First-principles data

1. Ge1 Se8 Si1 Sn2, 2D sheet: PW91 electron affinity 5.64 eV
2. zinc-blende InP (F-43m), (110) surface, 16.9 Å film: HSE06@PBE electron affinity 4.08 eV; vs experiment: electron affinity = 4.38 eV (single crystal, (110) face, photoelectric threshold minus gap)
3. ordered HfS0.75Se1.25 (Cm), 2D sheet, 2 ML: PBE+D3(BJ) electron affinity 5.07 eV
4. GaAlAsP (Cm), (010) surface, 17.7 Å film: DFT (PBE) electron affinity 4.24 eV